First-principles data

According to r²SCAN+U, the (111) surface of Sr2MnTiO6 (Fm-3m) (ending in half a plane of Mn over SrO3, from the bulk band edges) has an E_vac − E_CBM of 2.8 eV.
According to HSE, the (100) surface of Ba2Si (Pnma) (ending in Ba over Ba and 2 Si, from the bulk band edges) (remark: The ionisation energy lies outside the usual range, so it may be wrong) has an E_vac − E_CBM of 1.5 eV.